Calculations on the complex formed by substitutional Se and substitutional Pt (SeSi–PtSi) in diamond cubic Si (Fd-3m) (global-minimum configuration found for each charge state) with DFT (r2SCAN) yield a lowest principal value of the elastic dipole (positive if it expands the crystal) (charge +2, Fermi level at the valence band top) of -3.9 eV, a middle principal value of the elastic dipole (positive if it expands the crystal) (charge +2, Fermi level at the valence band top) of -3.9 eV and a highest principal value of the elastic dipole (positive if it expands the crystal) (charge +2, Fermi level at the valence band top) of 13.5 eV.

With hybrid DFT (HSE06), we obtain for the Cu interstitial (Cu_i) in alpha-BeO (lowest-energy structure on the migration pathway) (remark: a rival form or path lies close; the supercell may bias an open shell's anisotropy; not checked against measurements) a lowest principal value of the elastic dipole (positive if it expands the crystal) (charge 0) of 21.2 eV, a middle principal value of the elastic dipole (positive if it expands the crystal) (charge 0) of 22.7 eV and a highest principal value of the elastic dipole (positive if it expands the crystal) (charge 0) of 35.3 eV.

Calculations on the Be interstitial (Be_i) in C-type Sc2O3 (lowest-energy structure on the migration pathway) with DFT (PBEsol) (remark: not checked against measurements) yield a lowest principal value of the elastic dipole (positive if it expands the crystal) (charge +2, Fermi level at the valence band top) of 7.7 eV, a middle principal value of the elastic dipole (positive if it expands the crystal) (charge +2, Fermi level at the valence band top) of 8.5 eV and a highest principal value of the elastic dipole (positive if it expands the crystal) (charge +2, Fermi level at the valence band top) of 11.7 eV.

With hybrid DFT (HSE06), we obtain for Sr on Hf's site next to Sr on Hf's site in HfZrO4 (Pc) (an ordered alloy, in its lowest form at each charge) (remark: not checked against measurements) a lowest principal value of the elastic dipole (positive if it expands the crystal) (charge -2, Fermi level at the valence band top) of 29.2 eV, a middle principal value of the elastic dipole (positive if it expands the crystal) (charge -2, Fermi level at the valence band top) of 39.1 eV and a highest principal value of the elastic dipole (positive if it expands the crystal) (charge -2, Fermi level at the valence band top) of 43.1 eV.

With hybrid DFT (HSE06), we obtain for a Pb dopant on a Zn site (PbZn) in wurtzite ZnO (global-minimum configuration found for each charge state) (remark: not checked against measurements) a lowest principal value of the elastic dipole (positive if it expands the crystal) (charge +1, Fermi level at the valence band top) of 11.7 eV, a middle principal value of the elastic dipole (positive if it expands the crystal) (charge +1, Fermi level at the valence band top) of 13.0 eV and a highest principal value of the elastic dipole (positive if it expands the crystal) (charge +1, Fermi level at the valence band top) of 13.0 eV.

With hybrid DFT (HSE06), we obtain for the complex formed by a S dopant on an As site and a Ga-on-As antisite defect (SAs–GaAs) in zinc blende GaAs (F-43m) (global-minimum configuration found for each charge state) a lowest principal value of the elastic dipole (positive if it expands the crystal) (charge 0) of -2.7 eV, a middle principal value of the elastic dipole (positive if it expands the crystal) (charge 0) of 2.5 eV and a highest principal value of the elastic dipole (positive if it expands the crystal) (charge 0) of 3.3 eV.

Calculations on the complex formed by a Mg dopant on a Si site and a C dopant on an O site (MgSi–CO) in alpha-quartz SiO2 (global-minimum configuration found for each charge state) with DFT (r2SCAN) (remark: the supercell may bias an open shell's anisotropy; depends on the cell's size; not checked against measurements) yield a lowest principal value of the elastic dipole (positive if it expands the crystal) (charge -1, Fermi level at the valence band top) of -11.3 eV, a middle principal value of the elastic dipole (positive if it expands the crystal) (charge -1, Fermi level at the valence band top) of 1.1 eV and a highest principal value of the elastic dipole (positive if it expands the crystal) (charge -1, Fermi level at the valence band top) of 16.4 eV.

With DD-r2SCAN, we obtain for B on Al's site next to Sc on Al's site in wurtzite AlN (P63mc) (in its lowest form at each charge) (remark: not checked against measurements) a lowest principal value of the elastic dipole (positive if it expands the crystal) (charge -1, Fermi level at the valence band top) of -12.2 eV, a middle principal value of the elastic dipole (positive if it expands the crystal) (charge -1, Fermi level at the valence band top) of 2.6 eV and a highest principal value of the elastic dipole (positive if it expands the crystal) (charge -1, Fermi level at the valence band top) of 7.1 eV.

With hybrid DFT (HSE06), we obtain for the complex formed by a Si dopant on a Ga site and a Fe dopant on a Ga site (SiGa–FeGa) in wurtzite GaN (P6_3mc) (global-minimum configuration found for each charge state) (remark: not checked against measurements) a lowest principal value of the elastic dipole (positive if it expands the crystal) (charge 0) of -4.8 eV, a middle principal value of the elastic dipole (positive if it expands the crystal) (charge 0) of -3.9 eV and a highest principal value of the elastic dipole (positive if it expands the crystal) (charge 0) of -1.8 eV.

With DFT (r2SCAN), we obtain for the complex formed by a C-site vacancy and a Si-on-C antisite defect (VC–SiC) in 4H-SiC (global-minimum configuration found for each charge state) (remark: not checked against measurements) a lowest principal value of the elastic dipole (positive if it expands the crystal) (charge +2, Fermi level at the valence band top) of 13.3 eV, a middle principal value of the elastic dipole (positive if it expands the crystal) (charge +2, Fermi level at the valence band top) of 22.0 eV and a highest principal value of the elastic dipole (positive if it expands the crystal) (charge +2, Fermi level at the valence band top) of 26.8 eV.

With DD-r2SCAN, we obtain for the complex formed by a Ga interstitial and a C dopant on an O site (Ga_i–C_O) in β-Ga2O3 (global-minimum configuration found for each charge state) (remark: not checked against measurements) a lowest principal value of the elastic dipole (positive if it expands the crystal) (charge +1, Fermi level at the valence band top) of 18.5 eV, a middle principal value of the elastic dipole (positive if it expands the crystal) (charge +1, Fermi level at the valence band top) of 25.7 eV and a highest principal value of the elastic dipole (positive if it expands the crystal) (charge +1, Fermi level at the valence band top) of 31.1 eV.

With DFT (r2SCAN), we obtain for the complex formed by the H interstitial and substitutional S (H_i–S_C) in diamond (C) (global-minimum configuration found for each charge state) a lowest principal value of the elastic dipole (positive if it expands the crystal) (charge +1, Fermi level at the valence band top) of 19.8 eV, a middle principal value of the elastic dipole (positive if it expands the crystal) (charge +1, Fermi level at the valence band top) of 33.3 eV and a highest principal value of the elastic dipole (positive if it expands the crystal) (charge +1, Fermi level at the valence band top) of 33.3 eV.

Calculations on the complex formed by a N dopant on an O site and a Ga dopant on an Al site (NO–GaAl) in theta-Al2O3 (global-minimum configuration found for each charge state) with hybrid DFT (HSE06) (remark: the supercell may bias an open shell's anisotropy; not checked against measurements) yield a lowest principal value of the elastic dipole (positive if it expands the crystal) (charge 0) of 3.7 eV, a middle principal value of the elastic dipole (positive if it expands the crystal) (charge 0) of 6.9 eV and a highest principal value of the elastic dipole (positive if it expands the crystal) (charge 0) of 7.1 eV.

Calculations on the complex formed by a N-on-O antisite defect and a N-on-O antisite defect (NO–NO) in Si2N2O (Cmc2_1) (global-minimum configuration found for each charge state) with hybrid DFT (HSE06) (remark: not checked against measurements) yield a lowest principal value of the elastic dipole (positive if it expands the crystal) (charge +2, Fermi level at the valence band top) of 1.9 eV, a middle principal value of the elastic dipole (positive if it expands the crystal) (charge +2, Fermi level at the valence band top) of 3.0 eV and a highest principal value of the elastic dipole (positive if it expands the crystal) (charge +2, Fermi level at the valence band top) of 15.8 eV.

With DFT (r2SCAN), we obtain for the Cr interstitial (Cr_i) in rutile GeO2 (P4_2/mnm) (lowest-energy structure on the migration pathway) (remark: a rival form or path lies close; the supercell may bias an open shell's anisotropy; not checked against measurements) a lowest principal value of the elastic dipole (positive if it expands the crystal) (charge +3, Fermi level at the valence band top) of 12.5 eV, a middle principal value of the elastic dipole (positive if it expands the crystal) (charge +3, Fermi level at the valence band top) of 22.8 eV and a highest principal value of the elastic dipole (positive if it expands the crystal) (charge +3, Fermi level at the valence band top) of 41.2 eV.

With DD-r2SCAN, we obtain for the complex formed by a Nb dopant on a Hf site and an Al dopant on a Hf site (NbHf–AlHf) in m-HfO2 (global-minimum configuration found for each charge state) (remark: the supercell may bias an open shell's anisotropy; not checked against measurements) a lowest principal value of the elastic dipole (positive if it expands the crystal) (charge -1, Fermi level at the valence band top) of -20.6 eV, a middle principal value of the elastic dipole (positive if it expands the crystal) (charge -1, Fermi level at the valence band top) of -4.6 eV and a highest principal value of the elastic dipole (positive if it expands the crystal) (charge -1, Fermi level at the valence band top) of -1.9 eV.

With DD-r2SCAN, we obtain for the complex formed by an O-site vacancy and a F dopant on an O site (VO–FO) in ZrSiO4 (I4_1/amd) (global-minimum configuration found for each charge state) (remark: not checked against measurements) a lowest principal value of the elastic dipole (positive if it expands the crystal) (charge +3, Fermi level at the valence band top) of 1.8 eV, a middle principal value of the elastic dipole (positive if it expands the crystal) (charge +3, Fermi level at the valence band top) of 4.7 eV and a highest principal value of the elastic dipole (positive if it expands the crystal) (charge +3, Fermi level at the valence band top) of 15.8 eV.

With hybrid DFT (HSE06), we obtain for the complex formed by the H interstitial and a Ga dopant on a Mg site (H_i–Ga_Mg) in MgO (Fm-3m) (global-minimum configuration found for each charge state) (remark: the pair may not be bound; not checked against measurements) a lowest principal value of the elastic dipole (positive if it expands the crystal) (charge +2, Fermi level at the valence band top) of 1.9 eV, a middle principal value of the elastic dipole (positive if it expands the crystal) (charge +2, Fermi level at the valence band top) of 7.9 eV and a highest principal value of the elastic dipole (positive if it expands the crystal) (charge +2, Fermi level at the valence band top) of 7.9 eV.

Calculations on the complex formed by a Ge dopant on an Y site and a Ca dopant on an Y site (GeY–CaY) in cubic Y2O3 (global-minimum configuration found for each charge state) with DD-r2SCAN (remark: the supercell may bias an open shell's anisotropy; not checked against measurements) yield a lowest principal value of the elastic dipole (positive if it expands the crystal) (charge +2, Fermi level at the valence band top) of -4.5 eV, a middle principal value of the elastic dipole (positive if it expands the crystal) (charge +2, Fermi level at the valence band top) of -3.3 eV and a highest principal value of the elastic dipole (positive if it expands the crystal) (charge +2, Fermi level at the valence band top) of -0.9 eV.

With DFT (r2SCAN), we obtain for substitutional Mo (MoGe) in diamond-cubic Ge (Fd-3m) (global-minimum configuration found for each charge state) (remark: the spin is unsure) a lowest principal value of the elastic dipole (positive if it expands the crystal) (charge -1, Fermi level at the valence band top) of 1.3 eV, a middle principal value of the elastic dipole (positive if it expands the crystal) (charge -1, Fermi level at the valence band top) of 1.3 eV and a highest principal value of the elastic dipole (positive if it expands the crystal) (charge -1, Fermi level at the valence band top) of 2.9 eV.

With hybrid DFT (HSE06), we obtain for the complex formed by a P-on-In antisite defect and a C dopant on a P site (PIn–CP) in zinc blende InP (global-minimum configuration found for each charge state) a lowest principal value of the elastic dipole (positive if it expands the crystal) (charge 0) of -19.4 eV, a middle principal value of the elastic dipole (positive if it expands the crystal) (charge 0) of -17.3 eV and a highest principal value of the elastic dipole (positive if it expands the crystal) (charge 0) of -11.0 eV.

With DD-r2SCAN, we obtain for the complex formed by a Si-on-Hf antisite defect and an Al dopant on a Si site (SiHf–AlSi) in zircon-type HfSiO4 (global-minimum configuration found for each charge state) (remark: not checked against measurements) a lowest principal value of the elastic dipole (positive if it expands the crystal) (charge -1, Fermi level at the valence band top) of -14.8 eV, a middle principal value of the elastic dipole (positive if it expands the crystal) (charge -1, Fermi level at the valence band top) of -8.0 eV and a highest principal value of the elastic dipole (positive if it expands the crystal) (charge -1, Fermi level at the valence band top) of 16.4 eV.

With DD-r2SCAN, we obtain for the complex formed by a C dopant on an O site and an Al dopant on a Zr site (CO–AlZr) in monoclinic ZrO2 (global-minimum configuration found for each charge state) (remark: the supercell may bias an open shell's anisotropy; not checked against measurements) a lowest principal value of the elastic dipole (positive if it expands the crystal) (charge +2, Fermi level at the valence band top) of -4.0 eV, a middle principal value of the elastic dipole (positive if it expands the crystal) (charge +2, Fermi level at the valence band top) of -0.1 eV and a highest principal value of the elastic dipole (positive if it expands the crystal) (charge +2, Fermi level at the valence band top) of 7.7 eV.

With DFT (r2SCAN), we obtain for a Fe dopant on a Si site (FeSi) in zinc blende SiGe (F-43m) (atomically ordered alloy, global-minimum geometry for each charge state q) (remark: not checked against measurements) a lowest principal value of the elastic dipole (positive if it expands the crystal) (charge -2, Fermi level at the valence band top) of 0.8 eV, a middle principal value of the elastic dipole (positive if it expands the crystal) (charge -2, Fermi level at the valence band top) of 0.8 eV and a highest principal value of the elastic dipole (positive if it expands the crystal) (charge -2, Fermi level at the valence band top) of 2.7 eV.

Calculations on vanadium (V, which isn't a vacancy) on W's site next to a vacancy of W in W (Im-3m) (in the lowest form on its migration path) with DFT (PBEsol) (remark: a rival form or path lies close; this method missed its lab check) yield a lowest principal value of the elastic dipole (positive if it expands the crystal) of -16.3 eV, a middle principal value of the elastic dipole (positive if it expands the crystal) of -16.2 eV and a highest principal value of the elastic dipole (positive if it expands the crystal) of -15.8 eV.

Calculations on a Ca dopant on a La site (CaLa) in rhombohedral LaAlO3 (global-minimum configuration found for each charge state) with hybrid DFT (HSE06) (remark: rough, as the host's stress is far from linear; the supercell may bias an open shell's anisotropy; not checked against measurements) yield a lowest principal value of the elastic dipole (positive if it expands the crystal) (charge 0) of -8.9 eV, a middle principal value of the elastic dipole (positive if it expands the crystal) (charge 0) of -0.6 eV and a highest principal value of the elastic dipole (positive if it expands the crystal) (charge 0) of 2.9 eV.

Calculations on Mo on Ag's site next to a vacancy of Ag in Ag (Fm-3m) (in the lowest form on its migration path) with DFT (r2SCAN) (remark: a rival form or path lies close; the same calculation in PBEsol missed its lab check) yield a lowest principal value of the elastic dipole (positive if it expands the crystal) of -2.4 eV, a middle principal value of the elastic dipole (positive if it expands the crystal) of -2.2 eV and a highest principal value of the elastic dipole (positive if it expands the crystal) of -2.2 eV.

With DD-r2SCAN, we obtain for the complex formed by an Y dopant on a Ca site and an O dopant on a F site (YCa–OF) in α-CaF2 (global-minimum configuration found for each charge state) (remark: the supercell may bias an open shell's anisotropy; not checked against measurements) a lowest principal value of the elastic dipole (positive if it expands the crystal) (charge +1, Fermi level at the valence band top) of -0.7 eV, a middle principal value of the elastic dipole (positive if it expands the crystal) (charge +1, Fermi level at the valence band top) of 2.2 eV and a highest principal value of the elastic dipole (positive if it expands the crystal) (charge +1, Fermi level at the valence band top) of 2.8 eV.